Computed values

| Crystal | Space group | System | Method | Remark | Result |
|---|---|---|---|---|---|
| ordered Ge6.5Si0.5C | #8 | ε_[001] = -3%, uniaxial | HISS | doubtful: the k-points may have missed a band edge, or a crossing of bands | calculated band gap 0.2 eV |
| Cs2PtBi2 | Cmcm | - | r2SCAN | - | shear modulus (Hill average) 5.81 GPa; Young's modulus (Hill average) 15.33 GPa; Poisson's ratio (Hill average) 0.320; longitudinal speed of sound in a polycrystal 1.775 km/s; transverse speed of sound in a polycrystal 0.914 km/s |
| Ba4Al6O12Te | #217 | - | HSE06 | - | calculated band gap 3.7 eV |
| CoWF6 | R-3 | - | CHGNet 0.3.0 (machine-learned potential) | - | volume 14 Å³ per atom |
| TaAs2 | #12 | +1.5% shear, axes [010] and [001] | PBEsol | - | energy relative to the unstrained cell 1.339 meV/atom; shear stress 1.621 GPa |
| Hf2SiGeO8 | #119 | - | HSE06 | - | calculated band gap 7.0 eV |
| Ti2Cr2CN3 | Cmm2 | +0.5% uniaxial strain along [001] | PBEsol | - | calculated band gap 0.0 eV |
| RuFeP4 | #10 | +1% equibiaxial strain in (001) | B1WC | - | calculated band gap 1.3 eV |
| defect chalcopyrite HgGa2Se4 | - | - | GLLB-SC | - | hole mass (harmonic mean over directions) 0.300 m_e |
| Rh3Ru5 | #10 | P = 4 GPa | r2SCAN | - | volume 13 Å³ per atom |
| Ta2WCo9 | #160 | +1.5% biaxial strain in (10-10), no Poisson relaxation | PBEsol | - | density of states within about 0.4 eV of the Fermi level 1.028 states/eV per atom; energy relative to the unstrained cell 10.22 meV/atom; mean in-plane stress, positive in tension 9.406 GPa |
| MgTaCu4 | F-43m | - | PBEsol | - | density of states within about 0.2 eV of the Fermi level 0.701 states/eV per atom |
| BeCaO2 | #122 | - | HSE06 | - | lattice constant a 5.013 Å; lattice constant c 6.472 Å; density 3.311 g/cm³; mean distance to the nearest neighbour 1.828 Å; shortest distance from Be to its first shell of neighbours 1.668 Å; longest distance from Be to its first shell of neighbours 1.668 Å |
| Nb6GaBi | #200 | - | PBEsol | doubtful: the average over energy may be far from the value at the Fermi level itself, and can even change the other way | density of states within about 0.2 eV of the Fermi level 1.375 states/eV per atom |
| Co5Ag3 | #25 | - | PBEsol | - | density of states within about 0.2 eV of the Fermi level 1.077 states/eV per atom; spin polarisation near the Fermi level -70.37 %; largest spin moment on one atom 1.729 μB |
| TaAs2BiO10 | #42 | P = 8 GPa | PBEsol | - | density of states within about 0.4 eV of the Fermi level 0.196 states/eV per atom |